Calculations on SiHCl$_3$ adsorbed on the CO-precovered Si-terminated CoSi$_2$(111) surface (3.6 CO/nm²) (slab cell with a surface area of 1.12 nm²) with rev-vdW-DF2 yield a Cl-Si bond length of the adsorbed species of 2.05 Å and a Si-H bond length of the adsorbed species of 1.48 Å.